Calculations on PbSnSSe (R-3m) (-1% biaxial strain in the (0001) plane) with DFT (r2SCAN) yield a strain along the (0001) plane normal of 1.018 %.

With PET-OMat-S (machine-learned potential), we obtain for C2V3Mo (No. 164) a stiffness matrix element C44 of 68.99 GPa, an ω_max(Γ) of the simulation cell of 753.2 cm^-1, an alloy formation enthalpy from the P-3m1 parent compounds CV2 and CMo2 of -7.240 meV/atom, a Poisson's ratio (Voigt–Reuss–Hill average) of 0.306, a longitudinal wave velocity of the polycrystalline aggregate of 7.206 km s⁻¹ and an aggregate shear-wave velocity V_S of 3.811 km s⁻¹.

With hybrid DFT (HSE06), we obtain for Ge2SiC (No. 160) a density of electronic states g(E) within roughly 0.4 eV on either side of the Fermi level of 0.054 states/eV per atom.

With r2SCAN+rVV10, we obtain for CrAsS4 (No. 12) a density of electronic states g(E) within roughly 0.2 eV on either side of the Fermi level of 0.375 states/eV per atom, a spin polarization near the Fermi level of 57.00 % and a maximum spin magnetic moment on a single atom of 2.644 Bohr magnetons.

Calculations on CF5NS2 (P-1) with MACE-MPA-0+D3(BJ) (machine-learned potential) yield a lowest zone-centre optic mode frequency (negative when imaginary) of 39.62 cm^-1.

With DFT (LDA), we obtain for NbZr2Zn3 (No. 123) a density of electronic states g(E) within roughly 0.4 eV on either side of the Fermi level of 0.738 states/eV per atom.

Calculations on Co5Al3 (No. 229) with EAM (force field) (remark: without LO-TO splitting) yield a highest Γ-point phonon frequency of 377 cm^-1.

Calculations on In2Ga3As4Sb (No. 160) (-2% biaxial strain in the (0001) plane) with PET-OMAD-S (machine-learned potential) yield an average volume per atom of 25.3 Å³/atom.

With PET-MAD-S 1.6 (machine-learned potential), we obtain for NbAs (niobium monoarsenide) (No. 109) (+1.8% shear strain between [100] and [001]) a strain energy per atom of 1.513 meV/atom and a shear stress of 1.606 GPa.

Calculations on BaSrCa2O4 (No. 65) with DFT (PBEsol) yield a formation enthalpy of -2.75 eV/atom.

With DFT (PBEsol), we obtain for CuAu-ordered AlGaN2 (P-4m2) (1 + 1 superlattice) (remark: doubtful: two programs disagree under PBEsol) a c-axis phonon thermal conductivity κ_ph at T = 300 K of 105.7 W/mK.

Calculations on Ga7P2Sb5 (No. 160) with DFT (LDA) (remark: doubtful: it includes the strain energy of another functional's geometry) yield a formation enthalpy of -0.14 eV/atom.

Calculations on Co2AlGe (No. 123) with DFT (r2SCAN) yield an average volume per atom of 11.5 Å³/atom.

Calculations on SrBeSbH (No. 156) with AM05 yield a lowest zone-centre optic mode frequency (negative when imaginary) of 124.1 cm^-1, an average high-frequency dielectric constant of 9.982, a n_∞ (orientational average) of 3.159 and a double refraction (n_e − n_o) of -0.323.

With hybrid DFT (HSE06), we obtain for Ti5Cu (P4/mmm) (remark: doubtful: it includes the strain energy of another functional's geometry) a formation enthalpy of 0.01 eV/atom.

Calculations on Zr2MoMg (No. 123) with SevenNet-l3i5 (machine-learned potential) (remark: doubtful: it relaxed to a cell whose proportions differ from the given one's by over 8%) yield a G_VRH of 17.64 GPa, a Young's modulus E in the Hill approximation of 49.27 GPa, a stiffness matrix element C11 of 122.0 GPa, a stiffness matrix element C12 of 89.23 GPa, a stiffness matrix element C13 of 79.63 GPa and a stiffness matrix element C33 of 71.64 GPa.

Calculations on As2CuO4 (P4/ncc) with SevenNet-0 (machine-learned potential) (remark: not the ground state) yield a bulk elastic modulus of 53 GPa.

Calculations on RbKPo (No. 119) with DFT (LDA) yield a computed energy gap of 1.46 eV.

With DFT (r2SCAN), we obtain for ordered PtSi0.75Ge0.25 (No. 6) (-2% uniaxial strain along [001]) an average volume per atom of 15.3 Å³/atom.

Calculations on MgCd3Hg2S6 (No. 156) (+1.6% uniaxial strain along [11-20]) with SevenNet-l3i5+D3(BJ) (machine-learned potential) yield a strain energy per atom of 0.727 meV/atom and a uniaxial normal stress (compression negative) of 0.583 GPa.

With DFT (PBEsol), we obtain for ordered Ge0.75Si0.25 (No. 166) a lowest zone-centre optic mode frequency (negative when imaginary) of 53.39 cm^-1, an orientation-averaged phonon thermal conductivity at 300 K of 36.93 W/mK, a lattice thermal conductivity perpendicular to the c axis at 300 K of 41.28 W/mK, a c-axis phonon thermal conductivity κ_ph at T = 300 K of 28.23 W/mK and a directionally averaged lattice thermal conductivity at 300 K without isotope scattering of 41.08 W/mK.

With r2SCAN+D3(BJ), we obtain for TiSnPtS6 (R3) a m_e* of 1.22 m_0.

With DFT (PBEsol), we obtain for ZrTi2PdO (No. 140) a stiffness matrix element C33 of 284.6 GPa, a stiffness matrix element C44 of 41.15 GPa, a Poisson's ratio (Voigt–Reuss–Hill average) of 0.350, a longitudinal wave velocity of the polycrystalline aggregate of 6.050 km s⁻¹, an aggregate shear-wave velocity V_S of 2.908 km s⁻¹ and a Debye temperature derived from elastic moduli of 400.9 K.

With DFT (LDA), we obtain for Zr2Ta2SiGe (No. 63) a computed energy gap of 0.00 eV.